Computed values

## amorphous HfO2 with 6.7 F per nm², reaction Ru(EtCp)2 → Ru(EtCp)* + EtCp* (Ru(EtCp)2 = bis(ethylcyclopentadienyl)ruthenium) at a full inhibitor layer of aniline (bound by aniline → aniline*; 3.3 per nm²), 1.19 nm² cell, gas at 10 Pa
transition-state theory on r²SCAN+rVV10 results
remark: not checked against measurements; from a constrained structure, not a true saddle; one patch of a glass that a learned potential made; the slab has a lower form; with estimated vibrations
log10(ν / s⁻¹) of the reaction out of the adsorbed state at 250 °C: 13.3
log k (base 10, k in s⁻¹) for the surface reaction from the adsorbed state at 250 °C: -31.1

## bare tungsten(110), reaction SiH(NMe2)3 → SiH(NMe2)2* + NMe2* (SiH(NMe2)3 = tris(dimethylamino)silane) at a full inhibitor layer of butanethiol (bound by BuSH → C4H9S* + ½ H2; 6.1 per nm²), 1.48 nm² supercell, gas pressure 10 Pa
transition-state theory on r²SCAN+rVV10 results
remark: not checked against measurements; from a constrained structure, not a true saddle; with estimated vibrations
log10(ν / s⁻¹) of the reaction out of the adsorbed state at 250 °C: 10.3
log k (base 10, k in s⁻¹) for the surface reaction from the adsorbed state at 250 °C: -80.8